Calculated properties

| formula | space group | theory | remark | energy to release solid PbO [eV per formula unit of PbO] |
|---|---|---|---|---|
| Pb3(PO4)2 | P3 | r2SCANh | the crystal is unstable | 0.71 |